Computed values

Crystal & System & Theory & Remark & Electron-impact ionization rate coefficient (Maxwellian electrons, kT = 2 eV) [m³/s] & Electron-impact ionization rate coefficient (Maxwellian electrons, kT = 3 eV) [m³/s] & Electron-impact ionization rate coefficient (Maxwellian electrons, kT = 5 eV) [m³/s] & Electron-impact ionization rate coefficient (Maxwellian electrons, kT = 10 eV) [m³/s] \\
\hline
gaseous Ni(O)H & name: hydridooxonickel & binary-encounter-Bethe (BEB) theory on Hartree-Fock orbitals with an ωB97M-V threshold & not checked against measurements; Hartree-Fock's electronic state may differ from DFT's; a ground state's spin is unsure & 7.4e-17 & 7e-16 & 5.1e-15 & 2.8e-14 \\
gaseous WH2Cl4 & name: tetrachlorodihydridotungsten & binary-encounter-Bethe (BEB) theory on Hartree-Fock orbitals with an ωB97M-V threshold & not checked against measurements; Hartree-Fock's electronic state may differ from DFT's & 2.4e-16 & 2.5e-15 & 1.9e-14 & 1.1e-13 \\
gaseous Pt(CO)2(SMe2) & name: dicarbonyl(dimethyl sulfide)platinum & binary-encounter-Bethe (BEB) theory on Hartree-Fock orbitals with an ωB97M-V threshold & not checked against measurements; Hartree-Fock's electronic state may differ from DFT's & 7e-16 & 4.7e-15 & 2.7e-14 & 1.4e-13 \\
gaseous Rh(CO)2 & name: dicarbonylrhodium & binary-encounter-Bethe (BEB) theory on Hartree-Fock orbitals with an ωB97M-V threshold & not checked against measurements; its ionization threshold is unsure; Hartree-Fock's electronic state may differ from DFT's & 4.7e-16 & 2.9e-15 & 1.6e-14 & 7.5e-14 \\
gaseous Mg(CF3)Cl & name: chloro(trifluoromethyl)magnesium & binary-encounter-Bethe (BEB) theory on Hartree-Fock orbitals with an ωB97M-V threshold & not checked against measurements & 1.1e-16 & 1.2e-15 & 9.1e-15 & 5.4e-14 \\
gaseous NbH3 & name: niobium trihydride & binary-encounter-Bethe (BEB) theory on Hartree-Fock orbitals with an ωB97M-V threshold & not checked against measurements; Hartree-Fock's electronic state may differ from DFT's; a structure keeps a stray imaginary mode & 4.5e-16 & 3e-15 & 1.6e-14 & 6.7e-14 \\
gaseous GeMe(OMe)2 & name: dimethoxo(methyl)germanium & binary-encounter-Bethe (BEB) theory on Hartree-Fock orbitals with an ωB97M-V threshold & not checked against measurements & 3.8e-16 & 2.6e-15 & 1.7e-14 & 9.1e-14 \\
gaseous SnCl2(py) & name: dichloro(pyridine)tin & binary-encounter-Bethe (BEB) theory on Hartree-Fock orbitals with an ωB97M-V threshold & not checked against measurements & 7.4e-16 & 5.5e-15 & 3.3e-14 & 1.6e-13 \\
gaseous SeBr4 & name: selenium tetrabromide & binary-encounter-Bethe (BEB) theory on Hartree-Fock orbitals with an ωB97M-V threshold & not checked against measurements & 6.4e-16 & 5.1e-15 & 3.2e-14 & 1.5e-13 \\
gaseous SrCp & name: (cyclopentadienyl)strontium & binary-encounter-Bethe (BEB) theory on Hartree-Fock orbitals with an ωB97M-V threshold & not checked against measurements & 7.3e-15 & 2.3e-14 & 6.6e-14 & 1.9e-13 \\
gaseous TeH(tBu) & name: (tert-butyl)hydridotellurium & binary-encounter-Bethe (BEB) theory on Hartree-Fock orbitals with an ωB97M-V threshold & not checked against measurements & 9e-16 & 5.4e-15 & 2.8e-14 & 1.3e-13 \\
gaseous SiCl2(py) & name: dichloro(pyridine)silicon & binary-encounter-Bethe (BEB) theory on Hartree-Fock orbitals with an ωB97M-V threshold & not checked against measurements & 8.8e-16 & 5.8e-15 & 3.3e-14 & 1.6e-13 \\
gaseous MoCl3(NCMe) & name: (acetonitrile)trichloromolybdenum & binary-encounter-Bethe (BEB) theory on Hartree-Fock orbitals with an ωB97M-V threshold & not checked against measurements; Hartree-Fock's electronic state may differ from DFT's & 5.2e-16 & 4.1e-15 & 2.7e-14 & 1.4e-13 \\
gaseous AlMe3(py) & name: trimethyl(pyridine)aluminium & binary-encounter-Bethe (BEB) theory on Hartree-Fock orbitals with an ωB97M-V threshold & not checked against measurements & 7.2e-16 & 5.4e-15 & 3.3e-14 & 1.7e-13 \\
gaseous TiCl4(NMe3) & name: tetrachloro(trimethylamine)titanium & binary-encounter-Bethe (BEB) theory on Hartree-Fock orbitals with an ωB97M-V threshold & not checked against measurements; Hartree-Fock's electronic state may differ from DFT's & 3.8e-16 & 3.8e-15 & 2.8e-14 & 1.6e-13 \\
gaseous MoOCl(NEt2) & name: chloro(diethylamido)oxomolybdenum & binary-encounter-Bethe (BEB) theory on Hartree-Fock orbitals with an ωB97M-V threshold & not checked against measurements; its ionization threshold is unsure; Hartree-Fock's electronic state may differ from DFT's; a ground state's spin is unsure & 4.2e-16 & 3.4e-15 & 2.3e-14 & 1.3e-13 \\
gaseous NiH(acac) & name: (acetylacetonato)hydridonickel & binary-encounter-Bethe (BEB) theory on Hartree-Fock orbitals with an ωB97M-V threshold & not checked against measurements; its ionization threshold is unsure; Hartree-Fock's electronic state may differ from DFT's & 3.9e-16 & 2.9e-15 & 1.8e-14 & 9.8e-14 \\
gaseous Cr(acac) & name: (acetylacetonato)chromium & binary-encounter-Bethe (BEB) theory on Hartree-Fock orbitals with an ωB97M-V threshold & not checked against measurements; Hartree-Fock's electronic state may differ from DFT's & 1.6e-15 & 6.9e-15 & 2.9e-14 & 1.2e-13 \\
gaseous MoCl(CO) & name: carbonylchloromolybdenum & binary-encounter-Bethe (BEB) theory on Hartree-Fock orbitals with an ωB97M-V threshold & not checked against measurements; Hartree-Fock's electronic state may differ from DFT's & 4.4e-16 & 3.1e-15 & 1.8e-14 & 8.3e-14 \\
gaseous GeMe2(OMe)2 & name: dimethoxydimethylgermane & binary-encounter-Bethe (BEB) theory on Hartree-Fock orbitals with an ωB97M-V threshold & not checked against measurements & 2.4e-16 & 2.3e-15 & 1.7e-14 & 1e-13 \\
gaseous ReO2Cl2 & name: dichlorodioxorhenium & binary-encounter-Bethe (BEB) theory on Hartree-Fock orbitals with an ωB97M-V threshold & not checked against measurements; its ionization threshold is unsure; Hartree-Fock's electronic state may differ from DFT's & 1.3e-16 & 1.3e-15 & 1.1e-14 & 6.7e-14 \\
gaseous Fe(CO)3(PH3) & name: tricarbonyl(phosphine)iron & binary-encounter-Bethe (BEB) theory on Hartree-Fock orbitals with an ωB97M-V threshold & not checked against measurements; Hartree-Fock's electronic state may differ from DFT's; a ground state's spin is unsure & 3.9e-16 & 2.4e-15 & 1.5e-14 & 8.3e-14 \\
gaseous LaS & name: lanthanum monosulfide & binary-encounter-Bethe (BEB) theory on Hartree-Fock orbitals with an ωB97M-V threshold & not checked against measurements; Hartree-Fock's electronic state may differ from DFT's & 4.1e-15 & 1.6e-14 & 5.3e-14 & 1.6e-13 \\
gaseous GeMe3(CH2tBu) & name: trimethyl(neopentyl)germane & binary-encounter-Bethe (BEB) theory on Hartree-Fock orbitals with an ωB97M-V threshold & not checked against measurements & 4.4e-16 & 4.1e-15 & 2.9e-14 & 1.7e-13 \\